First-principles data

r2SCAN gives LiNiTe2 in R-3m, no. 166 a volume of 21.6 Å³ per atom.
HSE06 predicts that AlGaN3Sc in Imm2, no. 44 (under an applied pressure of 5 GPa) has a calculated band gap of 2.97 eV.
PBEsol gives L12 HfPt3 ((001) plane strained biaxially by -2.25%) a density of states within about 0.2 eV of the Fermi level of 0.074 states/eV per atom, an energy relative to the unstrained cell of 21.70 meV/atom and a mean in-plane stress, positive in tension of -10.17 GPa.
PBEsol gives N6Ti5Zr in P-3m1, no. 164 a formation energy of -1.90 eV per atom.
r2SCAN predicts that KSc2F7 in Cmmm (remark: without LO-TO splitting) has a highest zone-center phonon of 545 cm⁻¹.
HSE12 gives Ni2PtSc in P4/mmm, no. 123 (under an applied pressure of 10 GPa) a calculated band gap of 0.00 eV.
r2SCAN predicts that As2KMg3PZn in Pmm2, no. 25 has a lowest optical phonon at the zone centre (negative if imaginary) of 10.61 cm⁻¹, a mean electronic relative permittivity of 7.094 and a long-wavelength refractive index (mean over directions) of 2.663.
Stillinger-Weber (force field) predicts that ordered Cd0.5Hg0.5S0.5Te0.5 in Cm, no. 8 has a lowest optical phonon at the zone centre (negative if imaginary) of 49.22 cm⁻¹.
PBEsol predicts that C3GeSi4 in Pmm2, no. 25 has a density of states within about 0.2 eV of the Fermi level of 0.101 states/eV per atom.
PBEsol predicts that ordered InSn0.75Ge0.25Bi in Cm, no. 8 has a volume of 27.0 Å³ per atom.
r2SCAN+D3(BJ) gives MoSTe in R3m (+1% biaxial strain in the (0001) plane) a volume of 21.4 Å³ per atom.
PBEsol gives AuSbSn in F-43m, no. 216 a formation energy of -0.07 eV per atom.